Computed values

formula; system; functional; remark; interatomic distance between bonded W and H atoms [Å]; shortest W–W bond [Å]; maximum bond distance r_max(W–W) [Å]; distance from surface W to the bonded C atom of the adsorbate [Å]
bare W(110); "surface W atom (bonded to H and 10 W, and to C of the adsorbate; level with the adsorbate-free surface's top heavy atom; one of 3 alike) beside reacted AlMe3 (split into CH3Al (on W) and 2 × CH3 (on W)), coverage 0.88 per nm²"; r²SCAN+rVV10; other products may be lower; 2.21; 2.70; 3.14; 2.43